Computed values

rev-vdW-DF2 run on bare wurtzite ZnO(10-10), ordered monolayer of the carboxylic acid C13H23F3O2 (R-COOH → RCOO* + H*, R = 12,12,12-trifluorododecyl, H* on a surface anion) (remark: not checked against measurements; a small difference, which magnifies errors) finished: incremental reaction energy per added molecule (2.39 → 2.98 nm⁻², negative if exothermic) = -3.5 eV, incremental reaction energy per added molecule (2.98 → 3.98 nm⁻², negative if exothermic) = -2.2 eV
PBEsol run on 4 Re atoms clustered on an α-cristobalite SiO₂(101) surface having 4.9 single surface hydroxyls (one OH per Si) per nm², most stable structure located, not reacted with the substrate (remark: the same calculation in r2SCAN+rVV10 missed its lab check; may include a change of the surface itself; rests on an intact structure that is metastable against reacting with the surface; a cluster reacted with the surface in this method; the flat form isn't level) finished: E_b = [n E_adatom/slab − E_cluster/slab − (n − 1) E_slab]/n = 4.04 eV, ΔE for detaching one adatom to infinite separation on the surface = 6.24 eV, energy per atom relative to the bulk metal = 4.39 eV, E_bind per atom, free-atom reference (positive = stable) = 4.40 eV, fragmentation energy into adsorbed clusters of 2 and 2 atoms = 5.39 eV
ωB97M-V/C-PCM//B3LYP-D4 run on GeF₃-NHGe(OH)₃ + OH⁻ reaction in water (Ge–N cleavage, cluster model of an oxidized Ge nitride surface), explicit solvation by 3 further H2O, 1 mol dm⁻³ etchant, by an associative mechanism (remark: this method missed its lab check; no saddle was found, so a constrained structure stands in for it) finished: Gibbs free energy of the first transition state (Ge-O bond formation) relative to the separated reactants at 25 °C = -14.2 kJ mol⁻¹
rev-vdW-DF2 run on the reaction CH2C(O)CCHC* → CHC(O)CCHC* + H* on Ir(100) (remark: this method missed its lab check) finished: activation barrier relative to the adsorbed reactant = 0.37 eV